First-principles data

Y₂Pd₄GaSn₃ (C222, orthorhombic), Pt dopant on a Pd site (Pt(Pd)) (site 2 of 3), 1 in 12 / r2SCAN+SOC (remark: doubtful: it includes the strain energy of another functional's geometry) / substitution energy E_sub -0.10 eV
Zr₃NbN₃ (Cmcm, orthorhombic), (001) surface plane, 11.5 Å film / SG4 / calculated energy band gap 0.00 eV
Mg₃Ge₂ (P4₃2₁2, tetragonal), (101) surface plane, 9.9 Å film / PBEsol / mean density of states in a window of roughly ±0.2 eV centred on E_F 0.340 states/eV per atom
Pd₂Au₂Al (I4/mmm, tetragonal) / HSE06 / mean density of states in a window of roughly ±0.2 eV centred on E_F 0.261 states/eV per atom
corundum-type V2O3 (R-3c), N substituting for O, 1 in 24 / HSE06 (remark: doubtful: it includes the strain energy of another functional's geometry) / substitution energy E_sub 3.71 eV
ordered Cu₂Al₀.₅In₀.₅S₃ (Cm, monoclinic) / PBEsol / mean density of states in a window of roughly ±0.4 eV centred on E_F 0.495 states/eV per atom / Hill shear modulus 26.67 GPa / E_VRH 72.51 GPa / highest zone-center phonon frequency of the computed cell 423.9 1/cm / formation energy referenced to the Imm2 phases of Cu₂AlS₃ and Cu₂InS₃ 4.255 meV per atom / Poisson's ratio from the Hill-averaged bulk and shear moduli 0.360
TiNiCu₂ (P2₁/m, monoclinic) / PBEsol / θ_D from the mean sound velocity 365.0 K
wolframite-type indium vanadate, Be dopant on an In site (Be(In)), 1 in 4 / HSE06 (remark: doubtful) / calculated widest DOS gap near the Fermi level E_F 1.976 eV